CsCdAs₃O₆ (No. 146) / PBEsol / computed direct band gap 2.638 eV